SevenNet-0+D3(BJ) (machine-learned potential) predicts that Se substituting for Te in Na3TeF [R-3m] (1 in 7) has a substitution energy E_sub of -0.34 eV.

HSE06 hybrid DFT predicts that an Al-on-Pt substitution (AlPt) in intermetallic Ca2Pt3Sn [R-3m] (substitution level 1/12) has a substitution energy E_sub of 0.69 eV.

HSE06 hybrid DFT predicts that a Mn-on-Ti substitution (MnTi) (next to 1 Rh and 12 Ti) in intermetallic Ti5Rh [P4/mmm] (substitution level 1/20) has a substitution energy E_sub of 1.41 eV.

r2SCAN meta-GGA gives Cr substituting for V (site 2 of 3) in Ba5V5O14 [P-3m1] (1 in 5) a substitution energy E_sub of 1.05 eV.

r2SCAN meta-GGA gives a C-on-N substitution (CN) in In3Ga3N2As4 [Cm] (substitution level 1/6) a substitution energy E_sub of 2.02 eV.

r2SCAN meta-GGA predicts that an Ag-on-Cu substitution (AgCu) (site 2 of 3) in gamma-copper molybdate (substitution level 1/6) has a substitution energy E_sub of 1.89 eV.

r2SCAN+SOC gives a Sb-on-Pt substitution (SbPt) (site 1 of 2) in D024 TiPt3 (substitution level 1/24) a substitution energy E_sub of 2.10 eV.

r2SCAN meta-GGA predicts that an Al-on-Ge substitution (AlGe) in La2GeMoO8 [I-4] (substitution level 1/5) has a substitution energy E_sub of -0.64 eV.

HSE06 hybrid DFT predicts that a Cd-on-Tl substitution (CdTl) in Pd2TlSe3 (palladium thallium selenide) [P-3m1] (substitution level 1/6) (remark: doubtful: it includes the strain energy of another functional's geometry) has a substitution energy E_sub of 0.62 eV.

PET-OMat-S (machine-learned potential) predicts that Zr substituting for Lu (site 2 of 3) in Lu2Te3 [R-3] (1 in 12) has a substitution energy E_sub of 1.48 eV.

r2SCAN meta-GGA gives a Cu-on-Ca substitution (CuCa) in cubic inverse perovskite Ca3GeO (substitution level 1/21) a substitution energy E_sub of 3.04 eV.

optPBE-vdW gives a Fe-on-Pt substitution (FePt) (site 2 of 4) in intermetallic Zr2NbPt9 [P4/mmm] (substitution level 1/18) (remark: doubtful: it includes the strain energy of another functional's geometry) a substitution energy E_sub of 0.87 eV.

HSE06 hybrid DFT predicts that P substituting for O (5-fold site) in Li3TaO4 [P2/c] (1 in 16) (remark: doubtful: it includes the strain energy of another functional's geometry) has a substitution energy E_sub of 7.74 eV.

WC predicts that Re substituting for Cr (12-fold site) in Cr23C6 [Fm-3m] (1 in 23) (remark: doubtful: it includes the strain energy of another functional's geometry) has a substitution energy E_sub of 0.57 eV.

GGA-PBEsol predicts that As substituting for Se (site 2 of 3) in Zn5S2Se3 [Cm] (1 in 9) has a substitution energy E_sub of 1.97 eV.

r2SCAN meta-GGA gives a Ga-on-Si substitution (GaSi) (10-fold site) in Co2AuSi4 (cobalt gold silicide) [R-3m] (substitution level 1/16) a substitution energy E_sub of 0.81 eV.

r2SCAN meta-GGA gives Co substituting for Cu in CuAl6 [I4/mmm] (1 in 5) a substitution energy E_sub of -0.70 eV.

vdW-DF2 predicts that a Eu-on-Sr substitution (EuSr) in intermetallic SrCaAu2Sn2 [P-3m1] (substitution level 1/6) (remark: doubtful: it includes the strain energy of another functional's geometry) has a substitution energy E_sub of 0.21 eV.

PET-OMat-S (machine-learned potential) predicts that a Pd-on-Li substitution (PdLi) in ferroelectric lithium niobate [R3c] (substitution level 1/14) has a substitution energy E_sub of 4.71 eV.

r2SCAN+SOC predicts that a Sb-on-P substitution (SbP) (8-fold site) in MgY2Rh4P3 (magnesium yttrium rhodium phosphide) [C222] (substitution level 1/9) (remark: doubtful: it includes the strain energy of another functional's geometry) has a substitution energy E_sub of 0.40 eV.

HSE06 hybrid DFT predicts that Cd substituting for Cu in CuCNS [P63mc] (1 in 8) (remark: doubtful: it includes the strain energy of another functional's geometry) has a substitution energy E_sub of 2.09 eV.

r2SCAN meta-GGA predicts that a Nb-on-Hf substitution (NbHf) in intermetallic YHfIr2 [P4/mmm] (substitution level 1/8) has a substitution energy E_sub of 1.55 eV.

DFT-LDA gives an In-on-Sr substitution (InSr) in tetragonal strontium hafnate [I4/mcm] (substitution level 1/8) (remark: doubtful: it includes the strain energy of another functional's geometry) a substitution energy E_sub of 5.62 eV.

optB88-vdW predicts that a La-on-Y substitution (LaY) (site 2 of 2) in YHBrI [P-6m2] (substitution level 1/8) (remark: doubtful: it includes the strain energy of another functional's geometry) has a substitution energy E_sub of 0.03 eV.

DFT-LDA gives a Cd-on-Zn substitution (CdZn) in Cu9Zn2Ge (copper zinc germanide) [P4/mmm] (substitution level 1/8) (remark: doubtful: it includes the strain energy of another functional's geometry) a substitution energy E_sub of 0.71 eV.

r2SCAN meta-GGA gives an As-on-P substitution (As_{P}) in BaV2P2 (barium vanadium phosphide) [I4/mmm] (substitution level 1/10) a substitution energy E_sub of 0.42 eV.

r2SCAN+SOC gives I substituting for Br in Ag3Br2Cl2 [P-1] (1 in 10) (remark: doubtful: it includes the strain energy of another functional's geometry) a substitution energy E_sub of 0.27 eV.

DFT-LDA gives a Si-on-Mo substitution (SiMo) in barium molybdate [C2/c] (substitution level 1/4) (remark: doubtful: it includes the strain energy of another functional's geometry) a substitution energy E_sub of 3.14 eV.

r2SCAN meta-GGA gives a Mg-on-Ag substitution (MgAg) (next to 12 Ag) in intermetallic Ag3Cu2 [R-3m] (substitution level 1/21) a substitution energy E_sub of -0.43 eV.

r2SCAN meta-GGA gives As substituting for Ge in Rb2CdGe [Cmcm] (1 in 8) (remark: doubtful) a substitution energy E_sub of -0.88 eV.

vdW-DF2 predicts that a Se-on-F substitution (SeF) in Cs2RbGaF6 (cesium rubidium gallium fluoride) [Fm-3m] (substitution level 1/18) (remark: doubtful: it includes the strain energy of another functional's geometry) has a substitution energy E_sub of 5.77 eV.

HSE06 hybrid DFT predicts that a Sn-on-Al substitution (SnAl) in Ga2AlSb3 (gallium aluminum antimonide) [P31m] (substitution level 1/6) (remark: doubtful) has a substitution energy E_sub of 1.43 eV.